First-principles data

With harmonic transition-state theory on rev-vdW-DF2, we obtain for the reaction Ru(CO)* → Ru* + CO* on Al-terminated RuAl(100) precovered with 16.7 O per nm² (surface cell area 1.07 nm²) (remark: this method missed its lab check on clean surfaces' barriers; the surface itself rearranges; the layer rearranges into a lower form than its reference; the layer has a lower arrangement that the search missed; counts from the reactant's rearranged layer; the top may be too high, as its layer is in a higher form than the reactant's; only an estimate, as no saddle converged; may be too fast, as any rise to the separated fragments isn't counted) a log10(k<sub>f</sub>/s⁻¹) at 200 °C of -3.6, a log10(k<sub>f</sub>/s⁻¹) at 300 °C of -0.7 and a log10(k<sub>f</sub>/s⁻¹) at 400 °C of 1.3.
Calculations on the reaction Al(iPr-amd)I* → Al(iPr-amd)* + I* on Al/Cu-terminated θ-CuAl2(101) (iPr-amd: N,N'-diisopropylacetamidinate) with harmonic transition-state theory on optB88-vdW//rev-vdW-DF2 (remark: the same calculation in rev-vdW-DF2 missed its lab check on barriers) yield a log10(k<sub>f</sub>/s⁻¹) at 200 °C of 12.5, a log10(k<sub>f</sub>/s⁻¹) at 300 °C of 12.9, a log10(k<sub>f</sub>/s⁻¹) at 400 °C of 13.1 and a log₁₀(k_−1/s⁻¹), reverse step, per site with θ = 1 for each reacting adsorbate, T = 300 °C of 13.1.
With harmonic transition-state theory on RPBE//rev-vdW-DF2, we obtain for the reaction TiF4* → TiF3* + F* on Al-terminated Al3Ti(110) precovered with 17.1 Al per nm² (1.4 nm² cell) (remark: a structure isn't fully relaxed; DFT didn't follow the whole path; may be too fast, as any rise to the separated fragments isn't counted) a log10(k<sub>f</sub>/s⁻¹) at 200 °C of 10.4, a log10(k<sub>f</sub>/s⁻¹) at 300 °C of 10.7, a log10(k<sub>f</sub>/s⁻¹) at 400 °C of 11.0 and a log10 of the reaction probability per gas-surface collision at 300 °C of -5.3.
With harmonic transition-state theory on optB88-vdW//rev-vdW-DF2, we obtain for SiH<sub>3</sub>Cl(ad) → SiH<sub>3</sub>(ad) + Cl(ad) on RuSi(110) (CsCl prototype, Ru/Si-terminated) with TMM precoverage 2.1 nm⁻² (0.97 nm² cell, tmm: trimethylenemethane) (remark: the same calculation in rev-vdW-DF2 missed its lab check on clean surfaces' barriers; it may split as it lands; the barrier may be too high, as the path starts above the reactants' lowest state; the path may rise further; only an estimate, as no saddle converged) a log10(k<sub>f</sub>/s⁻¹) at 200 °C of 6.4, a log10(k<sub>f</sub>/s⁻¹) at 300 °C of 7.5 and a log10(k<sub>f</sub>/s⁻¹) at 400 °C of 8.2.
With harmonic transition-state theory on r²SCAN+rVV10//rev-vdW-DF2, we obtain for HCOOH* → HCOO* + H* on Rh(211) precovered with 5.6 Cl/nm² (surface cell area 1.07 nm²) (remark: the same calculation in rev-vdW-DF2 missed its lab check on clean surfaces' barriers; the slab's lower magnetic state isn't used) a log10(k<sub>f</sub>/s⁻¹) at 200 °C of 9.2, a log10(k<sub>f</sub>/s⁻¹) at 300 °C of 9.8, a log10(k<sub>f</sub>/s⁻¹) at 400 °C of 10.3 and a log₁₀(k_−1/s⁻¹), reverse step, per site with θ = 1 for each reacting adsorbate, T = 300 °C of 6.6.
Calculations on the reaction Ti(CH3)Cl3* → Ti(CH3)Cl2* + Cl* on Al-terminated γ-TiAl(110) precovered with 17.5 Al per nm² (surface cell area 1.37 nm²) with harmonic transition-state theory on r²SCAN+rVV10//rev-vdW-DF2 (remark: the same calculation in rev-vdW-DF2 missed its lab check on clean surfaces' barriers; the energy of spin polarization is rev-vdW-DF2's; DFT didn't follow the whole path; the slab's lower magnetic state isn't used; may be too fast, as any rise to the separated fragments isn't counted) yield a log10(k<sub>f</sub>/s⁻¹) at 200 °C of 11.5, a log10(k<sub>f</sub>/s⁻¹) at 300 °C of 11.7, a log10(k<sub>f</sub>/s⁻¹) at 400 °C of 11.8 and a log10 of the reaction probability per gas-surface collision at 300 °C of -1.1.
Calculations on the reaction Ni(tmeda)(C2H5)Cl* → Ni(tmeda)(C2H4)Cl* + H* on Al-terminated Ni2Al3(10-11) (tmeda: tetramethylethylenediamine) with harmonic transition-state theory on r²SCAN+rVV10//rev-vdW-DF2 (remark: the same calculation in rev-vdW-DF2 missed its lab check on barriers; a bond is so stretched that an adsorbate may be little more than its pieces; a pose with a barely broken bond is lower; further bonds break past the saddle) yield a log10(k<sub>f</sub>/s⁻¹) at 200 °C of -1.6, a log10(k<sub>f</sub>/s⁻¹) at 300 °C of 1.0 and a log10(k<sub>f</sub>/s⁻¹) at 400 °C of 2.7.
With harmonic transition-state theory on rev-vdW-DF2, we obtain for Al(CH<sub>3</sub>CH(CH<sub>2</sub>)CH<sub>3</sub>)3Cl* → Al(CH<sub>3</sub>CH(CH<sub>2</sub>)CH<sub>3</sub>)2Cl* + CH<sub>3</sub>CH(CH<sub>2</sub>)CH<sub>3</sub>* on the Al-terminated NiAl(100) surface (remark: this method missed its lab check on barriers) a log10(k<sub>f</sub>/s⁻¹) at 200 °C of 9.5, a log10(k<sub>f</sub>/s⁻¹) at 300 °C of 10.1, a log10(k<sub>f</sub>/s⁻¹) at 400 °C of 10.6 and a log₁₀(k_−1/s⁻¹), reverse step, per site with θ = 1 for each reacting adsorbate, T = 300 °C of -0.4.
Calculations on the reaction MoO2I2* → MoO2I* + I* on Mo(321) precovered with 7.2 CO per nm² (1.11 nm² cell) with harmonic transition-state theory on optB88-vdW//rev-vdW-DF2 (remark: the same calculation in rev-vdW-DF2 missed its lab check on clean surfaces' barriers; the layer rearranges into a higher form than its reference, and a lower one may exist; it may split as it lands; the saddle has no imaginary mode on a rigid slab; the surface itself rearranges; may be too fast, as any rise to the separated fragments isn't counted) yield a log10(k<sub>f</sub>/s⁻¹) at 200 °C of 11.8, a log10(k<sub>f</sub>/s⁻¹) at 300 °C of 11.9 and a log10(k<sub>f</sub>/s⁻¹) at 400 °C of 12.0.
Calculations on the reaction ScBr* → Sc* + Br* on Sc/Si-terminated ScSi(010) (axes c < a < b) with harmonic transition-state theory on r²SCAN+rVV10//rev-vdW-DF2 (remark: the same calculation in rev-vdW-DF2 missed its lab check on barriers) yield a log10(k<sub>f</sub>/s⁻¹) at 200 °C of 5.2, a log10(k<sub>f</sub>/s⁻¹) at 300 °C of 6.5, a log10(k<sub>f</sub>/s⁻¹) at 400 °C of 7.4 and a log₁₀(k_−1/s⁻¹), reverse step, per site with θ = 1 for each reacting adsorbate, T = 300 °C of 12.0.
With harmonic transition-state theory on RPBE//rev-vdW-DF2, we obtain for the elementary step SiH<sub>3</sub>N(CH<sub>3</sub>)<sub>2</sub>* → SiH<sub>2</sub>N(CH<sub>3</sub>)<sub>2</sub>* + H* on NiSi<sub>2</sub>(111) (Si termination) with CH<sub>2</sub>CHCH<sub>2</sub> pre-adsorbed at 5.2 per nm² (surface cell area 1.15 nm²) (remark: the surface itself rearranges; the layer has a lower arrangement that the search missed; the search may have missed a lower arrangement of the layer; the barrier may be too low, as DFT didn't follow the whole path; may be too fast, as any rise to the separated fragments isn't counted; the reactant is unbound in this method, so this means little) a log10(k<sub>f</sub>/s⁻¹) at 200 °C of -13.8, a log10(k<sub>f</sub>/s⁻¹) at 300 °C of -9.3 and a log10(k<sub>f</sub>/s⁻¹) at 400 °C of -6.1.
With harmonic transition-state theory on RPBE//rev-vdW-DF2, we obtain for the reaction CH3CH(CH3)OH* → CH3C(CH3)OH* + H* on Ru(0001) precovered with 11.8 F per nm² (1.02 nm² cell) (remark: the barrier may be too high, as the path starts above the reactants' lowest state; the barrier may be too low, as DFT didn't follow the whole path; may be too fast, as any rise to the separated fragments isn't counted) a log10(k<sub>f</sub>/s⁻¹) at 200 °C of -1.1, a log10(k<sub>f</sub>/s⁻¹) at 300 °C of 1.4 and a log10(k<sub>f</sub>/s⁻¹) at 400 °C of 3.1.
Calculations on the reaction CH3NC(CH3)O* + O* → CH3C(O)NCH2* + OH* on Cu(111) with harmonic transition-state theory on optB88-vdW//rev-vdW-DF2 (remark: the same calculation in rev-vdW-DF2 missed its lab check on barriers) yield a lg(k<sub>f</sub>/s⁻¹) at 200 °C, site-normalised, unit coverages of 2.5, a lg(k<sub>f</sub>/s⁻¹) at 300 °C, site-normalised, unit coverages of 4.2, a lg(k<sub>f</sub>/s⁻¹) at 400 °C, site-normalised, unit coverages of 5.4 and a log₁₀(k_−1/s⁻¹), reverse step, per site with θ = 1 for each reacting adsorbate, T = 300 °C of 6.5.
With harmonic transition-state theory on rev-vdW-DF2, we obtain for the decomposition of chemisorbed or physisorbed CNH<sub>2</sub> to surface-bound CNH and H on Co/Si-terminated CoSi<sub>2</sub>(110) (remark: this method missed its lab check on barriers) a log10(k<sub>f</sub>/s⁻¹) at 200 °C of 3.8, a log10(k<sub>f</sub>/s⁻¹) at 300 °C of 5.4, a log10(k<sub>f</sub>/s⁻¹) at 400 °C of 6.5 and a log₁₀(k_−1/s⁻¹), reverse step, per site with θ = 1 for each reacting adsorbate, T = 300 °C of 4.7.
Calculations on the Langmuir–Hinshelwood step TiF* + H* → Ti* + HF* on the Si/Ti-terminated (0001) face of Ti<sub>5</sub>Si<sub>3</sub> with harmonic transition-state theory on rev-vdW-DF2 (remark: this method missed its lab check on barriers; the program warned about an electronic state) yield a lg(k<sub>f</sub>/s⁻¹) at 200 °C, site-normalised, unit coverages of -19.5, a lg(k<sub>f</sub>/s⁻¹) at 300 °C, site-normalised, unit coverages of -13.6, a lg(k<sub>f</sub>/s⁻¹) at 400 °C, site-normalised, unit coverages of -9.5 and a log₁₀(k_−1/s⁻¹), reverse step, per site with θ = 1 for each reacting adsorbate, T = 300 °C of 13.1.
Calculations on the reaction CH3CCH2* → CH3CCH* + H* on Ni/Si-terminated NiSi(010) (axes b < a < c) with harmonic transition-state theory on RPBE//rev-vdW-DF2 yield a log10(k<sub>f</sub>/s⁻¹) at 200 °C of 7.4, a log10(k<sub>f</sub>/s⁻¹) at 300 °C of 8.4, a log10(k<sub>f</sub>/s⁻¹) at 400 °C of 9.1 and a log₁₀(k_−1/s⁻¹), reverse step, per site with θ = 1 for each reacting adsorbate, T = 300 °C of 5.8.